In3GaAl2Sb5P (space group Cm), on the lattice of In3GaAl2As5P; LDA; electron band mass 0.29 m_e